Q: What does rev-vdW-DF2 give for the band of the umbrella of CH3 bonded to C (2 modes per cell) at the reacting site after the step O-H* + Hf(MeCp)2Me(OMe) → O-Hf(MeCp)2Me* + MeOH on α-cristobalite SiO2(101) with 4.9 single silanols per nm² (1.6 nm² cell) (remark: such values missed their lab check in r2SCAN+rVV10; the product may have lower forms)?
A: The harmonic vibrational frequency (intensity-weighted average) is 1367 cm^-1.